Computed values

Within r²SCAN+rVV10, an IrGe4(0001) (P3121)/AgAlSe2(103) (I-42d) stack is found to have a minimum interfacial distance of 2.40 Å and an interfacial dipole shift of -0.96 eV.

Within r²SCAN+rVV10 with HSE06 band edges, a NbAs(103) (I41md)/Gd2O3(110) (Ia-3) Schottky contact (remark: this method failed a lab check: a barrier's change between two metals on one substrate; 4f levels left out) is found to have an electron Schottky barrier of 1.98 eV and a hole Schottky barrier of 3.41 eV.

Within r²SCAN+rVV10, Cmcm Pd3Te2(010) on I-42d CaGeN2(001) (remark: this method failed a lab check: work of separation) is found to have an interfacial work of separation of 1.70 J/m2.

Within r²SCAN with HSE06 band edges, the PtTe2–AlN(000-1) interface (remark: this method failed its lab check) is found to have an electron Schottky barrier of 3.02 eV and a hole Schottky barrier of 2.59 eV.

the ScNi–O-terminated diamond(110) interface was studied in r²SCAN with HSE06 band edges (remark: this method failed its lab check), where its electron Schottky barrier equals 4.44 eV and its hole Schottky barrier equals 0.86 eV.

Within HSE, ZnSiAs2(110) (I-42d) grown on CuInS2(110) (I-42d) (remark: not checked against measurements) is found to have a band offset VBM(film) − VBM(substrate) of 0.46 eV and a band offset CBM(film) − CBM(substrate) of 0.96 eV.

a ZrO2(11-1) (P21/c)/K2PtCl6(100) (Fm-3m) stack was studied in r²SCAN+rVV10, where its interfacial work of separation equals 0.48 J/m2, its minimum interfacial distance equals 2.51 Å and its interfacial dipole shift equals 2.02 eV.

Within r²SCAN+rVV10, a Ga2Se3(010) (Cc)/MgAl2Se4(0001) (R-3m) stack is found to have an interfacial work of separation of 0.18 J/m2, a minimum interfacial distance of 3.54 Å and an interfacial dipole shift of 0.08 eV.

Ta5Si3 on ZnTe(001) was studied in r²SCAN with HSE06 band edges (remark: this method failed its lab check), where its electron Schottky barrier equals 1.57 eV and its hole Schottky barrier equals 0.39 eV.

Within HSE06+SOC, MgS0.4375Se0.5Te0.0625/Zn0.0625Cd0.9375S on Zn0.0625Cd0.9375S(001) is found to have a band offset CBM(second layer) − CBM(first layer) of -1.222 eV, a band offset VBM(first layer) − VBM(second layer) of 0.016 eV, a theoretical energy gap of the first layer of 3.355 eV and a theoretical energy gap of the second layer of 2.148 eV.

Within r²SCAN+rVV10, 1L-HfSe2 in contact with Cr(110) (remark: the sheet didn't stay whole) is found to have an unrelaxed W_sep of 2.426 J/m2, an interlayer distance of 2.169 Å, a contact work function of 5.029 eV and a VL shift on addition of the two-dimensional layer of -0.234 eV.

Within r²SCAN, the V2C–GaN(10-10) interface is found to have a specific interfacial energy of 1.36 J/m2.